Q: What does DFT-r2SCAN give for orthorhombic Pr3Cu4Sn4 (Immm) (remark: 4f moments left out)?
A: The net magnetization is 0.00 Bohr magnetons per atom.